- free-standing (111) slab of monoclinic (P21/c) Hf0.5Zr0.5O2 with 5 cation layers, interleaved Hf and Zr planes, each face modified by 2 replacement(s) of one O with 2 F per 49 Å² cell: r2SCAN+rVV10 (remark: not checked against measurements) mean bond length of O bound to 4 cations (at the face with the higher vacuum level) 2.19 Å, mean Bader charge of O bound to 4 cations (at the face with the higher vacuum level) -1.35 e